P$_{2}$Pd$_{3}$S$_{2}$Se$_{6}$ (No. 164) by r2SCAN+rVV10 shifted to the HSE06 gap -> refractive index at long wavelengths 2.74, electronic permittivity 7.51, refractive index at 589 nm 3.13, birefringence at long wavelengths 0.153, birefringence at 589 nm 0.130, onset of direct absorption at 1 per μm 2.35 eV
CdF$_{5}$RbTl$_{2}$ (No. 71) by DFT (r2SCAN) -> calculated least direct gap with spin-orbit coupling 3.57 eV